DFT results

PBEsol run on AlScSi (Cmcm, No. 63) finished: electrical resistivity at 300 K = 17.4 micro-ohm cm
r2SCAN run on ordered LiMg0.5Cd0.5 (Fm-3m, No. 225), lattice fixed to that of Li2MgIn finished: electrical resistivity at 300 K = 8.2 micro-ohm cm
PBEsol run on CaNi2Si (R-3m, No. 166) finished: electrical resistivity at 300 K = 9.5 micro-ohm cm
PBEsol run on Ta2WRu (Fm-3m) (remark: doubtful: two programs disagree under PBEsol) finished: electrical resistivity at 300 K = 8.1 micro-ohm cm
PBEsol run on Au2SnInSb (P3m1) finished: electrical resistivity at 300 K = 24.0 micro-ohm cm
r2SCAN run on MgPtV6 (Pm-3, No. 200) (remark: doubtful) finished: electrical resistivity at 300 K = 145.4 micro-ohm cm
PBEsol run on ZrTiNbN3 (P312) finished: electrical resistivity at 300 K = 34.4 micro-ohm cm
PBEsol run on cobalt digermanide (Pnnm, No. 58) finished: electrical resistivity at 300 K = 33.1 micro-ohm cm [experiment: CoGe2 (phase not stated): resistivity 35 μΩ cm]
PBEsol run on Hf2N3Sc (P-3m1, No. 164) finished: electrical resistivity at 300 K = 12.0 micro-ohm cm
PBEsol run on Hf3ScZr2 (P-62m, No. 189) finished: electrical resistivity at 300 K = 39.5 micro-ohm cm
PBEsol run on Al2NiRh (Cm, No. 8) finished: electrical resistivity at 300 K = 12.6 micro-ohm cm
PBEsol run on Mo3NbTa2 (Amm2, No. 38) finished: electrical resistivity at 300 K = 6.0 micro-ohm cm